First-principles data

Compound & System & Method & Remark & Result \\
\hline
Y adatom on freestanding monolayer 1T-PtSe2 & - & r2SCAN+rVV10 & depends on the cell's size; the same atoms are lower as another defect; not checked against measurements & ΔHf for q = 0 with hcp Y as the reservoir -0.67 eV \\
amorphous form of InGaZnO4 & Ga atom (neighbours O at 1.88, 1.92, 1.98, 2.03 and 2.04 Å; nearest metal Zn at 3.06 Å; 5.62 Å from the defect) at an O vacancy with one H 2.5 Å away (charge 0; as H on metal; the missing O was bonded to 2 In and 2 Zn; the metals nearest to the vacant site are In at 2.3 Å, Zn at 2.4 Å, Zn at 2.4 Å, In at 2.8 Å and Zn at 2.9 Å) & r²SCAN & not checked against measurements; a learned potential made the glass; it may ionize in a larger cell; this method's Ga and In couplings were 30 to 70% too small in two measured radicals; the isotropic part lacks core polarization; this form is never the stable one in HSE06 & A_iso(⁶⁹Ga) 171 MHz; principal ⁶⁹Ga hyperfine coupling constant of smallest magnitude 168 MHz; principal value of A(⁶⁹Ga) with the second-largest magnitude 168 MHz; gallium-69 principal hyperfine parameter A of largest magnitude 176 MHz \\
non-crystalline In-Zn oxide of metal composition In:Zn = 1:1 & Zn atom (neighbours O at 1.96, 1.99, 1.99 and 2.08 Å; nearest metal Zn at 2.94 Å; 2.26 Å from the defect) at an O vacancy (charge +2; the missing O was bonded to 2 In and 2 Zn; nearest metals In at 2.2 Å, Zn at 2.3 Å, Zn at 2.5 Å, In at 2.7 Å and Zn at 2.9 Å) & LAK ΔSCF on r2SCAN geometries & not checked against measurements; a learned potential made the glass; includes a lasting rearrangement of the glass; without the cell's charged background, about 0.2 eV higher per unit of positive charge & EB(Zn 2p) − ⟨EB(Zn 2p, defect-free film)⟩ 0.39 eV \\
zinc-blende ZnS & C substituting for Zn (CZn) & r2SCAN with HSE06 band edges & the host's gap may be too narrow & ε(+2/+1) − Ev 0.74 eV; Ec − ε(+2/+1) 2.64 eV; ε(+1/0) − Ev 1.90 eV; donor ionization energy (+1/0) 1.48 eV; acceptor ionization energy (0/−1) 2.22 eV; Ec − ε(0/−1) 1.15 eV \\
SiHCl3(ads) → SiCl3(ads) + H(ads) on iPr-dad-precovered (0.6 nm⁻²) Ni/Si-terminated NiSi(111) & 1.54 nm² cell, iPr-dad: 1,4-diisopropyl-1,4-diazabutadiene & harmonic transition-state theory on r2SCAN+rVV10//rev-vdW-DF2 & the same calculation in rev-vdW-DF2 missed its lab check on clean surfaces' barriers; may be too fast, as any rise to the separated fragments isn't counted & log10 kf(200 °C) in s⁻¹ 9.4; log10 kf(300 °C) in s⁻¹ 9.8; log10 kf(400 °C) in s⁻¹ 10.1; log10 of the reactive sticking coefficient at 300 °C, neglecting site blocking by the layer -1.9 \\
self-trapped holes (a peroxide at charge +2) in amorphous In-Ga oxide (In:Ga = 1:5) & within a few Å of a VBM O site (initial bond lengths: O–Ga 1.85 and 1.90 Å, O–In 2.23 Å), EF = E_CBM, vs. pristine film & HSE06 & a learned potential made the glass; not checked against measurements, and a related check on crystals missed; one site in one model & energy of formation for charge state +2 4.52 eV \\
amorphous phase of In-Ga-Zn-O with 1:1:2 cation stoichiometry & In atom (bonded to 4 O and 1 H; to 4 O without the defect; 2.21 Å from the defect) at interstitial H (charge -1; as H on metal; nearest metals Ga at 1.6 Å, In at 2.2 Å, Zn at 2.6 Å, Zn at 2.7 Å and Ga at 3.6 Å) & HSE06 on r2SCAN geometries & such values missed their lab check, which had only other elements; a learned potential made the glass; usually not the lowest form at this charge; includes a lasting rearrangement of the glass & ¹¹⁵In NMR quadrupolar coupling parameter C_Q 255 MHz \\
non-crystalline In-Zn oxide of metal composition In:Zn = 5:1 & O atom (bonded to 1 In and 3 Zn; 2.51 Å from the defect) at an O vacancy holding two H (charge 0; as two H on metals; the missing O was bonded to 2 In and 1 Zn; nearest metals Zn at 2.0 Å, In at 2.2 Å, In at 2.5 Å, Zn at 2.7 Å and In at 3.5 Å) & r²SCAN & such values missed their lab check; a learned potential made the glass; includes a lasting rearrangement of the glass & ¹⁷O NMR quadrupolar coupling parameter C_Q 1.10 MHz; electric field gradient asymmetry parameter 0.60 \\
amorphous phase of In-Ga-Zn-O with 1:4:1 cation stoichiometry & Ga atom (bonded to 5 O; to 4 O without the defect; 2.48 Å from the defect) at an O vacancy holding two H (charge +2; as one H on metal and a hydroxyl; the missing O was bonded to 2 Ga and 1 Zn; nearest metals Ga at 1.8 Å, Ga at 1.9 Å, Zn at 2.6 Å, Ga at 2.9 Å and Ga at 3.7 Å) & LAK on r2SCAN geometries & such values missed their lab check; a learned potential made the glass & ⁷¹Ga quadrupole coupling C_Q (eQV_zz/h) 13.3 MHz \\
4H-carborundum & H–Ti defect pair (H_{i}–Ti_{Si}), 4H polytype, charge 0, spin 1/2, on the quasi-cubic site of Si, about Cs symmetry, nucleus: C with 3 Si at 1.83 to 1.85 Å and 1 Ti at 1.98 Å, 1.98 Å from the atom with the most spin, mean of 2 alike & r2SCAN on HSE06 geometries & this charge is never the stable one; in a test radical the isotropic part was over 25% off the all-electron value & isotropic ¹³C hyperfine coupling constant -8.53 MHz; b(¹³C) (where A∥ = a + 2b) -0.57 MHz \\
NH2NH* on Ir(100) & - & rev-vdW-DF2 & - & net charge of the adsorbed species by Bader analysis -0.14 e; ΔWF on adsorption, 1.19 nm² per adsorbate -1.02 eV; maximum harmonic vibrational wavenumber of the adsorbate 3343 1/cm \\
(2×2)-O/Ru(0001) (0.25 ML, hcp hollow) & C atom (bonded to 2 H, O and C; one of 3 alike) of intact adsorbed (3-aminopropyl)triethoxysilane, at a coverage of 0.57/nm² & r2SCAN ΔSCF on r2SCAN+rVV10 geometries & not checked against measurements & initial-state part of the C 1s shift (relative to C bonded to 2 H, O and C in gaseous APTES, after adding the adsorbate-free surface's work function) 1.76 eV \\
Nb impurity at the Sigma 11 (113) symmetric tilt boundary about [1-10] in fcc Cu & 0.85 nm² per solute atom & PBEsol & only its sign in r2SCAN was checked against measurements & change in ideal work of separation per segregant atom, Rice-Wang thermodynamic model, segregant at its most favourable site on either fracture surface (negative if embrittling) 0.03 eV \\
F-terminated m-HfO2(-111) (18.3 F nm⁻²) & ligand transfer F* + Htfac → tfac* + HF (tfac = trifluoroacetylacetonate), which hands tfac to a top Hf atom (originally bonded to 5 F and 3 O), in-plane supercell area: 1.31 nm2 & HSE06-D3(BJ)//r2SCAN+rVV10 & r2SCAN+rVV10 missed its lab check on barriers; the barrier may be largely the molecule's release from another site; the starting site has a lower form; the surface is metastable, as it has a lower form & reaction barrier with respect to the adsorbed reactant 1.61 eV; TS energy relative to separated reactants 0.58 eV; reverse activation energy from the adsorbed products 0.05 eV \\
c-boron nitride & Br substituting for N (BrN), at the chemical-potential limit giving the lowest formation energy, Δμ(Br) = -1.08 eV, Δμ(N) = -2.63 eV (elemental references) & r2SCAN with HSE06 band edges & not converged with the cell's size; the defect may not keep this charge in a larger cell; not checked against measurements & ΔEf(q = -2) with the Fermi energy at the VBM 26.64 eV \\
vanadium in place of an ruthenium atom in amorphous Ru37Ta37N26 & averaged over sites & PBEsol on r2SCAN geometries & not checked against measurements; a learned potential made the glass; only 2 sites gave a value; sites were chosen for an easy hop of the host's atom & barrier to jump into a neighbouring Ru vacancy 0.89 eV \\